Simulation summary

SrP (strontium phosphide) (C2/m); r²SCAN (remark: doubtful: the average over energy may be far from the value at the Fermi level itself, and can even change the other way); density of states within about 0.2 eV of the Fermi level: 0.499 states/eV per atom